1. TS geometry for migration of atomic phosphorus into Pd(111), between the most stable absorbed states of P at depths ≤ 2.15 Å and 2.15–4.3 Å, at 1.7 atoms/nm²: rev-vdW-DF2 lower of the two P vibrational frequencies perpendicular to the path (host atoms fixed) 554 cm⁻¹, higher of the two P vibrational frequencies perpendicular to the path (host atoms fixed) 555 cm⁻¹
2. bare α-quartz SiO2(0001), closed by siloxane bridges, etch step (*O)2SiF2 + HF(g) → (*O)SiF3 + *OH (HF breaking the Si-O back bond; once the site has reacted with 2 HF), 1.44 nm² cell: HSE06-D3(BJ)//r2SCAN+rVV10 (remark: not checked against measurements) pre-reaction adsorption energy (negative = favorable) -0.23 eV, E(product) − E(separated reactants) -0.24 eV, reaction energy from separated reactants to product at the most favorable site found -0.50 eV